With MACE-MPA-0 (machine-learned potential), we obtain for high-temperature tetragonal niobium oxyphosphate an energy of formation of -2.6 eV/atom.
With r2SCAN+D3(BJ), we obtain for a two-dimensional crystal of indium monotelluride [P6_3/mmc] (1-layer slab) a mean distance to the nearest neighbour of 2.814 Å, a height between the outermost atoms of 5.542 Å and a lattice constant a of 4.312 Å.
Calculations on Zr4CN3 [C2/m] with rVV10 (remark: doubtful: it includes the strain energy of another functional's geometry) yield an energy of formation of -1.6 eV/atom.
Calculations on a neutral W_Te center (site 1 of 3) in NbWSTe3 [P3m1] (24-atom host supercell) with rev-vdW-DF2 yield a density of states within about 0.4 eV of the Fermi level of 0.310 states/eV per atom.
Calculations on B2 FeTi with EAM (force field) yield a bulk modulus of 141 GPa.
Calculations on a two-dimensional crystal of HfVS4 [P2/m] (layer count 2) with DFT-PBE yield a work function of 5.9 eV.
With DFT-PBEsol, we obtain for AlGa5N6 [P31m] a transverse speed of sound in a polycrystal of 4.381 km/s and an elastic Debye temperature of 647.6 K.
Calculations on a Zn_Lu center in LuAP [R3m] (1 of 7 replaced) with DFT-PBE yield a computed widest gap near the Fermi level of 3.361 eV and a computed gap between filled and empty levels of 0.000 eV.
Calculations on the (001) surface of SrSi2 [P4332] (6.5 Å film) with DFT-PBE yield a work function of 3.4 eV.
Calculations on In2GaAlO6 [R3] with PBE0@PBE yield a computed band gap of 4.5 eV.
With DFT-PBEsol, we obtain for Ga3P2As (010) [Imm2] (film thickness 11.7 Å) an electron affinity of 4.3 eV.
Calculations on Mg2InGa3O8 [R-3m] with HSE06@PBE yield a computed band gap of 4.3 eV.